Calculated properties

Crystal	Space group	Method	Formation energy [eV per atom]
AgCuGa2	I-4m2	PET-OMat-S (machine-learned potential)	0.0
In₃BN₄	P4̄3m, no. 215	rev-vdW-DF2	0.0